## MgZnSe2 (R3m, no. 160), at 1.5 GPa
HSE06@PBE results
calculated minimum direct band gap: 2.747 eV